First-principles data

r2SCAN gives Y<sub>3</sub>CoIn in P-1, no. 2 a second-order elastic constant C<sub>24</sub> of 2.3 GPa, a second-order elastic constant C<sub>25</sub> of -0.6 GPa, a second-order elastic constant C<sub>26</sub> of 7.8 GPa, a second-order elastic constant C<sub>34</sub> of 5.0 GPa, a second-order elastic constant C<sub>35</sub> of 1.6 GPa and a second-order elastic constant C<sub>36</sub> of -1.1 GPa.

r2SCAN gives La<sub>2</sub>Mg<sub>12</sub>Ga<sub>7</sub> in P-3, no. 147 an E<sub>f</sub> of -0.29 eV atom⁻¹.

HSE06 gives ferroelectric strontium bismuth niobium oxide a calculated energy band gap of 3.64 eV. In experiments on SrBi2Nb2O9 (Cmc21), the band gap is 3.43 eV (orthorhombic).

r2SCAN gives SrMg<sub>2</sub>P<sub>2</sub> in P-3m1, no. 164 a mean Bader effective charge Q<sub>B</sub> of Sr of 1.45 e, a mean Bader effective charge Q<sub>B</sub> of Mg of 1.61 e and a mean Bader effective charge Q<sub>B</sub> of P of -2.33 e.

r2SCAN gives SrRh2Al3 in Cmcm a K<sub>0</sub> of 100 GPa.

r2SCAN gives L21 TmAg₂In a mean Bader effective charge Q<sub>B</sub> of Tm of 1.59 e, a mean Bader effective charge Q<sub>B</sub> of Ag of -0.76 e and a mean Bader effective charge Q<sub>B</sub> of In of -0.07 e.

r2SCAN predicts that La<sub>2</sub>Au<sub>4</sub>InGa<sub>3</sub> in P-4m2, no. 115 has an indium 5s occupation number per atom of 1.2, an In 5s-band center vs. E<sub>F</sub> (occupied states) of -5.88 eV, an indium 5p occupation number per atom of 2.2, an In 5p-band center vs. E<sub>F</sub> (occupied states) of -3.17 eV, a gallium 4s occupation number per atom of 1.3 and a Ga 4s-band center vs. E<sub>F</sub> (occupied states) of -6.49 eV.

r2SCAN predicts that Ca3Al2P4 in C2/c has an aluminum 3p occupation number per atom of 1.9, a phosphorus 3p occupation number per atom of 4.5 and a band center ε_3p − E<sub>VBM</sub> of occupied P states of -2.17 eV.